Computed values

At the r²SCAN level, tetragonal ScNi4P2 [#136] shows a density of 6.75 g/cm³, an energy above competing phases of -34 meV/atom, a cohesive energy of 5.06 eV/atom and a states at Fermi level of 0.68 per eV per atom.
According to HSEsol, orthorhombic silver selenate [#70] has a calculated least direct gap of 2.37 eV, a density of 5.88 g/cm³ and an energy above competing phases of -65 meV/atom.
At the HSE06 level, orthorhombic Sc2GeP [#63] shows a formation energy of -1.27 eV per atom.
At the r²SCAN+rVV10 level, a neutral vacancy on the Ag sublattice in monoclinic Ag2HgGeTeS3 [#8] shows a change of the net moment by a vacancy of 0.00 μB.
According to r²SCAN, orthorhombic Mn3Al4 [#71] has a volume of 14.4 Å³ per atom.
According to the study of doping limits (r²SCAN, against HSE06's band edges), CdAl4O7 [C2/c] has a n-type doping limit below the conduction-band bottom of 0.09 eV and a p-type doping limit above the valence-band top of 1.41 eV.
According to a search for surface states (r²SCAN, from the crystal's gap and with no slab), orthorhombic Y2Te5 [#63] (remark: with no slab calculated) has a calculated semilocal surface band gap of 0.00 eV.
According to r²SCAN, tetragonal MgZr4N5 [#87] has a formation energy of -1.83 eV per atom.